Mo (space group Im-3m), Ta-H pair (Ta on Mo's site and interstitial H), 108-site supercell, 1.90 Å apart, sharing 2 host neighbours, H beside 3 Mo by PBEsol on rescaled r2SCAN geometries (remark: not checked against measurements) → binding energy of the complex (positive if association is favoured) 0.033 eV
cubic Cu (space group Fm$\bar{3}$m, #225), Mo_Cu–Ti_Cu defect pair, supercell, N$_{sites}$ = 108 by RPBE on rescaled r2SCAN geometries (remark: the same calculation in r2SCAN missed its lab check on indium's pairs in Cu and Ag; the interaction reaches far, so further shells and periodic images may matter) → E$_{bind}$ for the most energetically favourable geometry found (positive if bound) 0.517 eV
one Sc atom on free-standing monolayer 1T-TiS2 with one S vacancy in the upper face by RPBE on r2SCAN+rVV10 geometries (remark: the same calculation in r2SCAN+rVV10 missed its lab check; a lower state that displaces an atom of the sheet isn't counted) → E$_{ads}$ at the most favorable site, referenced to the isolated atom, positive for binding 5.12 eV, energy relative to an adatom on the pristine sheet at its deepest site 0.42 eV
cubic Co (space group Fm$\bar{3}$m, #225), substitutional-interstitial Cu-O pair (Cu on the Co site), separated by 3.95 Å, 1 host atom adjacent to both, 6 Co around O, 108-site supercell by PBEsol on rescaled r2SCAN geometries (remark: not checked against measurements) → binding energy of the complex (positive if association is favoured) -0.035 eV
Ru (space group P63/mmc), Cu-S pair (Cu on Ru's site and S on Ru's site), 96-site supercell, 2.99 Å apart, on lattice sites 2.65 Å apart, sharing 2 host neighbours by PBEsol on rescaled r2SCAN geometries (remark: the same calculation in r2SCAN missed its lab check on indium's pairs in Cu and Ag) → binding energy of the complex (positive if association is favoured) 0.387 eV
Rh (space group Fm-3m), C-O pair (interstitial C and interstitial O), 108-site supercell by PBEsol on rescaled r2SCAN geometries (remark: not checked against measurements; may not be converged with the cell's size) → E$_{bind}$ for the most energetically favourable geometry found (positive if bound) 0.025 eV
one Sr atom on an unsupported 1H-MoS$_2$ monolayer in which a single Mo is replaced with Nb by RPBE on r2SCAN+rVV10 geometries (remark: the same calculation in r2SCAN+rVV10 missed its lab check) → E$_{ads}$ at the most favorable site, referenced to the isolated atom, positive for binding 2.50 eV, transition-state energy for penetration relative to the free atom 7.12 eV, energy relative to an adatom on the pristine sheet at its deepest site -1.80 eV, energy at the top of the pass-through path measured from the adatom state on the pristine monolayer 7.82 eV
cubic Ir (space group Fm$\bar{3}$m, #225), F_Ir–O_Ir defect pair, with both F and O off-center,, 108-atom supercell, d(F–O) = 2.56 Å, site separation 2.72 Å, no common host neighbours, F coordinated by 2 Ir, O by 3 Ir by r²SCAN (remark: this method missed its lab check on indium's pairs in Cu and Ag; may include binding to the vacancies beside the guests; the interaction reaches far, so further shells and periodic images may matter) → binding energy of the complex (positive if association is favoured) 1.393 eV
single H atom on suspended graphene containing a Stone–Wales defect by RPBE-D3(0) on r2SCAN+rVV10 geometries (remark: barely checked against measurements) → adsorption energy E$_{ads}$ at the most favourable site (referenced to the free atom, positive means bound) 1.87 eV, deepest-site energy with respect to half a H$_2$ molecule 0.41 eV, deepest-site energy referenced to an adatom on the defect-free sheet -1.04 eV
one Ga atom on free-standing monolayer 1H-WSe2 with a vacancy of one W and three of its Se neighbours (cut from the upper face) by HSE06+rVV10 on r2SCAN+rVV10 geometries (remark: the same calculation in r2SCAN+rVV10 missed its lab check) → E$_{ads}$ at the most favorable site, referenced to the isolated atom, positive for binding 3.30 eV, transition-state energy for penetration relative to the free atom -2.36 eV, energy relative to an adatom on the pristine sheet at its deepest site -2.37 eV, energy at the top of the pass-through path measured from the adatom state on the pristine monolayer -1.43 eV
one Zr atom on a free-standing GaS monolayer missing one S atom from its upper face by RPBE on r2SCAN+rVV10 geometries (remark: the same calculation in r2SCAN+rVV10 missed its lab check; a lower state that displaces an atom of the sheet isn't counted) → E$_{ads}$ at the most favorable site, referenced to the isolated atom, positive for binding 4.42 eV, energy relative to an adatom on the pristine sheet at its deepest site -1.48 eV
single P atom on a pristine freestanding 1H-MoS$_2$ monolayer by HSE06-D3(BJ) on r2SCAN+rVV10 geometries (remark: barely checked against measurements; a lower state that displaces an atom of the sheet isn't counted) → adsorption energy E$_{ads}$ at the most favourable site (referenced to the free atom, positive means bound) 0.88 eV
isolated Cr adatom on free-standing 1H-phase monolayer MoS$_2$ with one S vacancy in the top surface, strained biaxially by +2% (tensile) by RPBE on r2SCAN+rVV10 geometries (remark: the same calculation in r2SCAN+rVV10 missed its lab check) → E$_{ads}$ at the most favorable site, referenced to the isolated atom, positive for binding 2.45 eV, energy relative to an adatom on the pristine sheet at its deepest site -1.60 eV
orthorhombic NiSi (space group Pnma, #62), substitutional-interstitial As-H pair (As on the Si site), MnP prototype, 96-site supercell, pair distance 2.20 Å, 3 common host neighbours, H coordinated by 3 Ni and 1 Si by r²SCAN (remark: not checked against measurements) → binding energy of the complex (positive if association is favoured) -0.270 eV
cubic Al (space group Fm$\bar{3}$m, #225), H_i-O_i defect pair, pair at 3.43 Å in a cell of 108 lattice sites, no bridging host atoms, 4 Al in the first shell of H, 4 in that of O by PBEsol on rescaled r2SCAN geometries (remark: not checked against measurements) → binding energy of the complex (positive if association is favoured) 0.020 eV
one S atom on suspended monolayer hexagonal BN with a hexavacancy of one ring by RPBE-D3(0) on r2SCAN+rVV10 geometries (remark: barely checked against measurements) → adsorption energy E$_{ads}$ at the most favourable site (referenced to the free atom, positive means bound) 5.77 eV, deepest-site energy referenced to an adatom on the defect-free sheet -5.05 eV
cubic RuAl (space group Pm$\bar{3}$m, #221), substitutional-interstitial Ti-O pair (Ti on the Al site), CsCl structure type, 108 lattice sites, pair separation 3.43 Å, no common host nearest neighbours, O with 2 Al and 2 Ru nearest neighbours by r²SCAN (remark: not checked against measurements) → binding energy of the complex (positive if association is favoured) -0.065 eV
one Hf atom on a free-standing octahedral (1T) TiS$_2$ monolayer missing one S atom from its upper face by HSE06+rVV10 on r2SCAN+rVV10 geometries (remark: the same calculation in r2SCAN+rVV10 missed its lab check; the atom pulls one of the sheet's from its place) → E$_{ads}$ at the most favorable site, referenced to the isolated atom, positive for binding 6.41 eV, transition-state energy for penetration relative to the free atom -5.33 eV, energy relative to an adatom on the pristine sheet at its deepest site -0.24 eV, energy at the top of the pass-through path measured from the adatom state on the pristine monolayer 0.84 eV
one B atom on free-standing monolayer h-BN with a 21.8° tilt boundary of pentagons and heptagons, with B-B bonds, two-sided asymmetry of the relaxed defect, with one side defined as upper by rev-vdW-DF2 on r2SCAN+rVV10 geometries (remark: barely checked against measurements) → adsorption energy E$_{ads}$ at the most favourable site (referenced to the free atom, positive means bound) 2.80 eV, deepest-site energy referenced to an adatom on the defect-free sheet -2.14 eV
one Cs atom on a free-standing GaSe monolayer missing one Se atom from its upper face by r2SCAN+rVV10 (remark: this method missed its lab check) → E$_{ads}$ at the most favorable site, referenced to the isolated atom, positive for binding 2.62 eV, energy change on moving one Cs atom from the bulk to its most stable site -1.84 eV, energy relative to an adatom on the pristine sheet at its deepest site -1.29 eV
one Ca atom on a free-standing octahedral (1T) HfS$_2$ monolayer missing one S atom from its upper face by r2SCAN+rVV10 (remark: this method missed its lab check; a site away from the opening is lower) → E$_{ads}$ at the most favorable site, referenced to the isolated atom, positive for binding 3.47 eV, energy change on moving one Ca atom from the bulk to its most stable site -1.24 eV, energy relative to an adatom on the pristine sheet at its deepest site 0.20 eV
cubic Nb (space group Im$\bar{3}$m, #229), substitutional-interstitial Ta-O pair (Ta on the Nb site), 108-site cell, d$_{pair}$ = 2.24 Å, 4 host neighbors in common, CN(O–Nb) = 5 by RPBE on rescaled r2SCAN geometries (remark: not checked against measurements) → binding energy of the complex (positive if association is favoured) -0.069 eV
Fe adatom on free-standing O-doped 1H-WSe$_2$ monolayer (one upper-face Se replaced by O) by HSE06+rVV10 on r2SCAN+rVV10 geometries (remark: the same calculation in r2SCAN+rVV10 missed its lab check) → E$_{ads}$ at the most favorable site, referenced to the isolated atom, positive for binding 1.01 eV, transition-state energy for penetration relative to the free atom 0.81 eV, energy relative to an adatom on the pristine sheet at its deepest site -0.66 eV, energy at the top of the pass-through path measured from the adatom state on the pristine monolayer 1.16 eV
one Zr atom on free-standing pristine monolayer 1T-PtS2 by HSE06+rVV10 on r2SCAN+rVV10 geometries (remark: the same calculation in r2SCAN+rVV10 missed its lab check; at its deepest site the atom has taken the place of one Pt, which it pushed off) → E$_{ads}$ at the most favorable site, referenced to the isolated atom, positive for binding 7.93 eV